DFT results

At the one-shot HSE06 on r2SCAN+rVV10 orbitals and geometries level, a free-standing (110) film of 6 cation layers cut from tetragonal (P42/nmc) HfO2 (indexed on a 3.6 × 3.6 × 5.2 Å cell, in-plane lattice relaxed, with areas as cut, bare, held to its symmetry) (remark: not checked against measurements; keeps its phase only while its symmetry is held; the k-mesh can miss a band edge) shows an electron affinity from the bulk CBM, averaged over both surfaces of 2.77 eV.